First-principles data

Q: What does DFT-r2SCAN give for the (100) BiAgRb2Cl6 surface (I4/m, no. 87) (7.3 Å film)?
A: The electron affinity χ is 3.5 eV.

Task: estimate the DFT-HSE06 result for the (11-20) AgYOSe surface (R-3m, no. 166) (7.9 Å film).
Answer: electron affinity χ 3.6 eV

Task: estimate the DFT-PBEsol result for the (100) ordered Mg0.4Cd0.6S surface (I-4m2, no. 119) (4.1 Å film).
Answer: electron affinity χ 3.7 eV

Q: What does r²SCAN+D3(BJ) give for a 2D form of InSbO3 (R-3, no. 148) (3 layers)?
A: The electron affinity χ is 2.2 eV.